First-principles data

Task: estimate the HSE06 result for Sr_Hf-F_O in ferroelectric orthorhombic HfO2 (remark: the host may rearrange around F_O–Sr_Hf(+2)).
Answer: total magnetic moment in charge state +2 1 Bohr magnetons